DFT results

lithium niobite (LiNbO2)
functional: HSE
net magnetic moment μ: 0.00 μB/atom